DFT (PBEsol) predicts that monoclinic TiNbW2O8 in Cm has a heat of formation of -2.42 eV per atom.

HSEsol gives NbS2Br2 in C2/m a heat of formation of -1.03 eV per atom.